low-density a-InGaZnO₄ (ρ = 4.75 g/cm³), O atom (bonded to 2 In and 1 Ga; 2.91 Å from the defect) at an O vacancy holding one H (charge +1; as H on metal; the missing O was bonded to 2 Ga and 1 Zn; nearest metals Ga at 1.7 Å, Ga at 1.9 Å, Zn at 2.3 Å, Ga at 3.6 Å and In at 3.8 Å) by r2SCAN (remark: not checked against measurements; a learned potential made the glass; without the cell's charged background, about 0.2 eV higher per unit of positive charge; with the core hole its sign may differ) -> initial-state O 1s binding-energy shift (relative to its element's mean in the defect-free film) 0.33 eV, initial-state O 1s binding-energy shift (relative to the same atom without the defect) 0.19 eV